DFT-PBEsol gives TiTaO4(001) surface in P2/c (5.0 Å thick layer) (remark: doubtful) an E_vac − E_F of 4.50 eV. DFT-PBEsol predicts that the (110) surface of Pd5Sn in C2/m (10.8 Å film) has an E_vac − E_F of 4.88 eV. PET-OMAD-S (machine-learned potential) predicts that BaIr2BAs(100) surface in I4mm (6.0 Å thick layer) has a surface energy of 1.40 J/m^2. DFT (r2SCAN) gives a neutral native Cu interstitial (Cu_i) in Mg14CuAl in P-6m2 (cell size N_atoms = 48) a max. displacement of host atoms of 0.657 angstrom.